Simulation summary

## amorphous Ta2O5 at an OH density of 4.7 per nm² with adsorbed Ru(chd)(CO)2*, formed by loss of CO from Ru(chd)(CO)3, reaction Ru(chd)(CO)2* + H2 → Ru(chd)(CO)2(H2) (which leaves the surface), 10 Pa gas pressure, 1.27 nm² cell
transition-state theory on optB88-vdW//r2SCAN+rVV10 results
remark: not checked against measurements; one patch of a glass that a learned potential made; the precursor's own reaction is doubtful; the slab has a lower form
Arrhenius activation energy for desorption of the gaseous product at 250 °C: 0.98 eV
base-10 logarithm of the product desorption rate constant in s⁻¹ at 250 °C: 8.4

## bare C54-TiSi2(001), reaction HfCp(OMe)3 → C8H13HfO3* + H* (by C-H scission; HfCp(OMe)3 = (cyclopentadienyl)trimethoxohafnium), 1.57 nm² cell
RPBE//r2SCAN+rVV10 results
remark: r2SCAN+rVV10 missed its lab check on barriers; other bonds change too; the slab has a lower form
energy barrier with respect to the adsorbed state: 1.02 eV
ΔETS (vs. separated reactants): -0.01 eV

## clean W(110), (cyclopentadienyl)tris(dimethylamido)hafnium adsorbed on a full inhibitor layer of butanethiol (bound by BuSH → C4H9S* + ½ H2; 6.1 per nm²), less one molecule per cell,, supercell area of 1.48 nm²
transition-state theory on optB88-vdW//r2SCAN+rVV10 results
remark: not checked against measurements; the reference layer relaxed to a lower form; with estimated vibrations
150 °C rate constant for desorption as the intact molecule, as log10(k/s⁻¹): 10.5
250 °C rate constant for desorption as the intact molecule, as log10(k/s⁻¹): 12.1

## H-covered Ru(0001) (1 ML, fcc sites), reaction RuCp2 → Ru(C5H5)* + C5H5* (RuCp2 = bis(cyclopentadienyl)ruthenium), 10 Pa gas pressure, 1.01 nm² cell
transition-state theory on optB88-vdW//r2SCAN+rVV10 results
remark: r2SCAN+rVV10 missed its lab check on sticking probabilities; another reaction may be faster; the product can fall back, so it assumes a further step that takes 1 s; the saddle covers only part of the step; the saddle may be that of another motion; with estimated vibrations
log₁₀ of the net reaction rate per surface site (s⁻¹) at 150 °C, side reactions ignored: -15.3
log₁₀ of the net reaction rate per surface site (s⁻¹) at 250 °C, side reactions ignored: -14.5
log₁₀ of the net reaction rate per surface site (s⁻¹) at 350 °C, side reactions ignored: -14.2
log₁₀ of the net reaction rate per surface site (s⁻¹) at 450 °C, side reactions ignored: -14.0

## a-HfO2 (6.7 OH nm⁻²) with adsorbed Mo(CO)5 formed from Mo(CO)6 by release of CO, H2 adsorbed, supercell area of 1.19 nm²
transition-state theory on HSE06-D3(BJ)//r2SCAN+rVV10 results
remark: not checked against measurements; one patch of a glass that a learned potential made
150 °C rate constant for desorption as the intact molecule, as log10(k/s⁻¹): 12.8
250 °C rate constant for desorption as the intact molecule, as log10(k/s⁻¹): 12.9
350 °C rate constant for desorption as the intact molecule, as log10(k/s⁻¹): 13.0
450 °C rate constant for desorption as the intact molecule, as log10(k/s⁻¹): 13.0

## amorphous TiO2 with an OH density of 4.1 nm⁻² and an adsorbed O-Mo(CO)3(cht·H)* left by O-H* + Mo(cht)(CO)3, H2 adsorbed, supercell area of 1.46 nm²
ωB97M-V//r2SCAN+rVV10 results
remark: not checked against measurements; one patch of a glass that a learned potential made
non-dissociative adsorption energy (negative if bound): -0.14 eV

## OH-terminated amorphous SiO2 (4.1 OH nm⁻²), reaction [C7H5O2]* + HfCl4 → Cl* + [C7H5O2]HfCl3 at a full inhibitor layer of benzoic acid (bound by PhCOOH + OH* → C7H5O2* + H2O; 3.4 per nm²), 10 Pa gas pressure, 1.45 nm² cell
transition-state theory on rev-vdW-DF2//r2SCAN+rVV10 results
remark: not checked against measurements; an unconfirmed saddle; one patch of a glass that a learned potential made; the slab has a lower form; with estimated vibrations
Arrhenius activation energy of the surface reaction starting from the adsorbed state at 250 °C: 1.24 eV
log10 of the forward rate constant from the adsorbed state (s⁻¹) at 250 °C: 1.2
log10 of the reverse rate constant in s⁻¹ at 250 °C: 5.8
log10 of the reactive uptake coefficient at 250 °C: -9.3

## bare TiN(100), reaction [C6H6N]* + CCTBA → [C6H6N]Co2(CO)5(C6H10)* + CO (CCTBA = dicobalt hexacarbonyl tert-butylacetylene) at a full inhibitor layer of aniline (bound by aniline → C6H6N* + ½ H2; 4.5 per nm²), 1.78 nm² cell, gas at 10 Pa
transition-state theory on rev-vdW-DF2//r2SCAN+rVV10 results
remark: not checked against measurements; from a constrained structure, not a true saddle; the final products' energy is unknown; with estimated vibrations
log₁₀ of the net reaction rate per surface site (s⁻¹) at 150 °C, side reactions ignored: -68.2
log₁₀ of the net reaction rate per surface site (s⁻¹) at 250 °C, side reactions ignored: -55.6
log₁₀ of the net reaction rate per surface site (s⁻¹) at 350 °C, side reactions ignored: -47.0